Simulation summary

Calculations on a single gas-phase pair of neutral Cd and W atoms (pair energy minus the sum of the isolated-atom energies, lowest state found) with scalar-relativistic LDA (remark: not checked against measurements) yield an E_int at R = 0.9 Å of 418.8 eV and an E_int at R = 1 Å of 259.2 eV.

With HSE06 on r²SCAN geometries, we obtain for an O atom (bonded to 1 In, 1 Ga and 1 Zn; 3.85 Å from the defect) at interstitial H (charge +1; as a hydroxyl; nearest metals Ga at 2.4 Å, Zn at 2.7 Å, Zn at 2.8 Å, Zn at 2.9 Å and Ga at 3.0 Å) in In-Ga-Zn oxide (amorphous, 3:1:1 metal atomic ratio) (remark: such values missed their lab check; a learned potential made the glass) an electric quadrupole coupling constant C_Q of the O-17 nucleus of 3.71 MHz.

With CCSD(T)//ωB97X-D3(BJ), we obtain for the gas-phase ion-pair formation e⁻ + AsH2(NHMe) → AsH(NHMe)⁺ + H⁻ + e⁻ (remark: not checked against measurements) a reaction threshold energy from thermochemistry at 0 K of 9.13 eV.

With r²SCAN+rVV10, we obtain for MoOF4 adsorbed on a full inhibitor layer of acetylacetone (enol) (bound by Hacac + NH2* → C5H7O2* + NH3; 3.4 per nm²), less one molecule per cell, on amorphous Si₃N₄ with 4.3 NH₂ and 4.3 NH per 100 Å² of surface (A = 1.16 nm² per cell) (remark: one patch of a glass that a learned potential made; the slab has a lower form) a shortest Mo–O distance between the molecule and an inhibitor (Mo in the molecule, O in the inhibitor) of 2.22 Å, a height of the precursor Mo atom above the topmost heavy atom of the undisturbed layer of 0.4 Å and a net QTAIM (Bader) charge of the adsorbed species of -0.15 e.